Simulation summary

ordered BeAl1.5Ga0.5O4 (Pm); PBE; lattice parameter a 7.629 angstrom; unit-cell edge length b 2.976 angstrom; c-axis lattice parameter 7.641 angstrom